{"compound": "Mo (molybdenum)", "space_group": "Im-3m", "system": "strained +1.5% in shear between [110] and [001]", "method": "GGA-PBEsol", "average nearest-neighbour interatomic distance [Å]": 2.692, "shortest Mo–X distance (X in the first shell) [Å]": 2.692, "maximum first-shell bond length around molybdenum [Å]": 2.730}
{"compound": "rock-salt lanthanum monoselenide", "space_group": "Fm-3m", "system": "ε_biax = +1.5% in the (001) plane, all other strains zero", "method": "GGA-PBEsol", "average nearest-neighbour interatomic distance [Å]": 3.010, "shortest Se–X distance (X in the first shell) [Å]": 3.010, "maximum first-shell bond length around selenium [Å]": 3.055}
{"compound": "VH2 (vanadium dihydride)", "space_group": "Fm-3m", "system": "at the lattice parameters of NbH2", "method": "GGA-PBEsol", "average nearest-neighbour interatomic distance [Å]": 1.955, "avg. NN distance at the V site (8 neighbors) [Å]": 1.955}
{"compound": "GaB2N2P", "space_group": "P3m1", "system": "on the lattice of AlB2N2P", "method": "r²SCAN", "average nearest-neighbour interatomic distance [Å]": 1.646, "avg. NN distance at the Ga site (3 neighbors) [Å]": 1.892}
{"compound": "SrSi2", "space_group": "I41/amd", "system": "on the lattice of LaSi2", "method": "GGA-PBEsol", "average nearest-neighbour interatomic distance [Å]": 2.585, "avg. NN distance at the Sr site (12 neighbors) [Å]": 3.204}
{"compound": "fluorite-type Ga2Au", "system": "+3% axial strain along [001] at fixed cross-section", "method": "GGA-PBEsol", "average nearest-neighbour interatomic distance [Å]": 2.662, "shortest Ga–X distance (X in the first shell) [Å]": 2.662, "maximum first-shell bond length around gallium [Å]": 2.662}
{"compound": "Li2CN2 (lithium carbodiimide)", "space_group": "I4/mmm", "system": "strained +3.6% in shear between [100] and [001]", "method": "GGA-PBEsol", "average nearest-neighbour interatomic distance [Å]": 1.563, "shortest N–X distance (X in the first shell) [Å]": 1.235, "maximum first-shell bond length around nitrogen [Å]": 1.235}
{"compound": "Cu2RuNi", "space_group": "I4/mmm", "system": "at the lattice parameters of NiAgCu2", "method": "GGA-PBEsol", "average nearest-neighbour interatomic distance [Å]": 2.580, "avg. NN distance at the Ru site (12 neighbors) [Å]": 2.598}